Task: estimate the PET-OMat-S (machine-learned potential) result for MgNbRuAl (space group F-43m, #216).
Answer: formation energy -0.30 eV per atom

Q: What does PBEsol give for Cd2Si2Sb3P (space group C2, #5)?
A: The formation energy is 0.03 eV per atom.

Q: What does MS-B86bl give for Sr4Au2O (space group P2_1/m, #11) (remark: doubtful: it includes the strain energy of another functional's geometry)?
A: The formation energy is -1.12 eV per atom.

Task: estimate the HSE06 result for Ag5Zn2 (space group I4/mmm, #139).
Answer: formation energy -0.02 eV per atom